First-principles data

1. Ti4SnC2P (space group P-6m2): r2SCAN meta-GGA calculated band gap 0.00 eV
2. monoclinic Cd2SeTe (space group Cm), (010) surface, 11.1 Å film: HISS calculated band gap 2.38 eV
3. tetragonal Fe2Ge (space group I4/mmm), (101) surface, 11.3 Å film: HSE06 hybrid DFT calculated band gap 0.00 eV
4. Ba2MgAl2As4 (space group C2/m), (010) surface, 4.0 Å film: HSE12 calculated band gap 2.07 eV
5. orthorhombic Mn4GaGe (space group Cmcm): rev-vdW-DF2 calculated band gap 0.00 eV
6. orthorhombic Si4C3Ge (space group Pmc2_1), (110) surface, 8.6 Å film: PBEsol+D3(BJ) calculated band gap 1.07 eV
7. rhombohedral Cr3C2 (space group R-3c), (0001) surface, 6.8 Å film: GGA-PBEsol (remark: doubtful: the gap is so narrow that the bands may be crossed or inverted) calculated band gap 0.11 eV [expt.: bulk Cr3C2 (Pnma): band gap 0 eV (metallic, no gap)]
8. orthorhombic MgIrP (space group Pnma), (100) surface, 12.7 Å film: r2SCAN+SOC calculated band gap 0.00 eV
9. hexagonal Ca3Pt2In3 (space group P-62m), (10-10) surface, 19.1 Å film: HSE06 hybrid DFT calculated band gap 0.00 eV
10. trigonal ZrNb3Al2C2 (space group P3m1), (11-20) surface, 7.8 Å film: r2SCAN meta-GGA calculated band gap 0.00 eV
11. CsRbAuP (space group Ama2): HSE06 hybrid DFT calculated band gap 1.55 eV
12. triclinic CaLa2RhS2O4 (space group P-1): r2SCAN meta-GGA calculated band gap 0.00 eV
13. orthorhombic Pd3Au4 (space group Immm), (010) surface, 3.9 Å film: optB88-vdW calculated band gap 0.00 eV
14. monoclinic Ba2SrIn2As2P2 (space group Cm): r2SCAN0 calculated band gap 1.83 eV
15. monoclinic HfTiSSe2Te (space group Pm): r2SCAN+D3(BJ) calculated band gap 0.00 eV
16. HfTiV10 (space group C2/m): LDA (VWN) calculated band gap 0.00 eV
17. tetragonal CdSn4Te5 (space group I4): mTASK calculated band gap 0.00 eV
18. monoclinic Fe3Pt4Ni2 (space group C2/m), (100) surface, 15.7 Å film: HSE06 hybrid DFT calculated band gap 0.00 eV
19. orthorhombic ZrNbFe2AsP (space group Pmn2_1): HSE06 hybrid DFT calculated band gap 0.00 eV
20. triclinic Cd4Hg4TeS7 (space group P1): HSE06 hybrid DFT calculated band gap 1.00 eV
21. SrIn2S4 (space group I422): HSE06 hybrid DFT calculated band gap 3.33 eV
22. triclinic Mg2CdHgTe3Se (space group P1): HSE06 hybrid DFT calculated band gap 1.85 eV
23. tetragonal Ba2GeO4 (space group I4/mmm), (001) surface, 12.9 Å film: HSE06 hybrid DFT calculated band gap 3.18 eV
24. YAuCuSi2, (100) film, about 10 Å thick, with Ag for the outermost Au: HSE06 hybrid DFT calculated band gap 0.00 eV
25. monoclinic BaHfWN4 (space group P2_1/m), (110) surface, 7.9 Å film: HSE06 hybrid DFT calculated band gap 2.86 eV
26. RuCu2Al6 (space group P-3m1), (10-10) surface, 10.5 Å film: GGA-PBEsol calculated band gap 0.00 eV
27. orthorhombic Y6Rh5Cu (space group Cmmm), (010) surface, 21.5 Å film: HSE06 hybrid DFT calculated band gap 0.00 eV
28. orthorhombic MgGeP2 (space group Fdd2): GW (G0W0 from r2SCAN) calculated band gap 2.21 eV [expt.: MgGeP2 (sphalerite, F-43m): band gap 2.0 eV]
29. monoclinic AuAg4Sn (space group Pm): GGA-PBEsol calculated band gap 0.00 eV
30. Ga4P3Sb (space group I-42m), (100) surface, 11.2 Å film: HSE06 hybrid DFT calculated band gap 0.40 eV
31. Sc4GaN5 (space group Immm): HSE06 hybrid DFT calculated band gap 1.47 eV
32. Ru2Pt2NiAl5 (space group P4/mmm), (110) surface, 8.6 Å film: HSE06 hybrid DFT calculated band gap 0.00 eV